When monoclinic ordered Ga0.75Al0.25N (space group Pm) (-1.5% biaxial strain in the (001) plane) is calculated with PBEsol, the energy difference ΔE with respect to the unstrained lattice is 6.334 meV/atom and the mean in-plane stress σ∥ (positive = tensile) is -6.030 GPa.